First-principles data

Be-doped antipolar orthorhombic Pbca Hf$_{0.5}$Zr$_{0.5}$O$_2$ with 3.12% Be on the cation sites and 1.56% charge-compensating O vacancies on the O sites, +2% biaxial strain relative to the polar phase's (001) plane, lowest-energy orientation for this phase, one Zr$_{16}$Hf$_{15}$BeO$_{63}$ SQS cell by HSE06 on r2SCAN+rVV10 geometries (remark: not checked against measurements) → computed electronic band gap (counting any defect levels) 5.49 eV
layered hexagonal (held flat) AlN with Sr on 8.33% of the cation sites and Ge on 8.33% of the cation sites, stress-free, one quasi-random Al40Sr4Ge4N48 cell by HSE06 on r2SCAN+rVV10 geometries (remark: this method missed its lab check) → computed electronic band gap (counting any defect levels) 3.23 eV
Ce-doped polar orthorhombic HfO$_2$ (Pca2₁) with Ce on 6.25% of cation sites, +1% biaxially strained (001) film, disorder represented by a single Hf$_{30}$Ce$_2$O$_{64}$ SQS, concerted polarization flip via Pbcm as the oxygens pass between cations from one side of their plane to the other by HSE06 on r2SCAN+rVV10 geometries → computed electronic band gap (at the transition state) 3.85 eV
perovskite superlattice with SrTiO$_3$ and CaTiO$_3$ layered parallel to the (110) plane, 1 and 3 cation planes in turn, stress-free, space group Pcc2 by HSE06 on r2SCAN+rVV10 geometries (remark: not checked against measurements) → computed electronic band gap 3.92 eV
coherent periodic TiO$_2$/HfO$_2$ multilayer in the anatase structure with (100)-oriented layers, 2 and 2 cation planes in turn, stress-free, space group Pmna by DFT (LDA) (remark: not checked against measurements; functionals give different space groups) → computed electronic band gap 2.75 eV
polar o-Hf$_{0.5}$Zr$_{0.5}$O$_2$ with 3.12% of the cations replaced by Zn and 1.56% of the O sites left vacant as compensation, uniform switching through the tetragonal structure, (111) film, ε$_{biax}$ = 0%, one quasirandom Zr$_{16}$Hf$_{15}$ZnO$_{63}$ cell by HSE06 on r2SCAN+rVV10 geometries → computed electronic band gap (at the transition state) 5.47 eV
polar orthorhombic (Pca21) ZrO2 with Al on 3.12% of the cation sites and V on 3.12% of the cation sites, stress-free, one quasi-random Zr30AlVO64 cell by HSE06 on r2SCAN+rVV10 geometries (remark: not checked against measurements) → computed electronic band gap (counting any defect levels) 3.20 eV
wurtzite AlN with Ca on 16.7% of the cation sites and Zr on 16.7% of the cation sites, (0001) film at +3% biaxial strain, one quasi-random Al32Ca8Zr8N48 cell, uniform polarization reversal through the layered hexagonal structure by HSE06 on r2SCAN+rVV10 geometries → computed electronic band gap (at the transition state) 1.62 eV